First-principles data

- CuNbO3F [P-1, #2], Cu 2p core level, reference: copper, in space group 225: r²SCAN (remark: Divalent Cu's line probably comes out about 2 eV too low, so even the shift's sign may be wrong) core-level-to-VBM binding energy difference 930.76 eV, ΔBE -1.94 eV, screening correction to the initial-state core-level shift -1.06 eV
- Fm-3m PbTe(100) on P-421m BaSe3(001): r2SCAN+rVV10 with HSE06 band edges (remark: this method missed its lab check) barrier height for electrons going from BaSe3 to PbTe -0.25 eV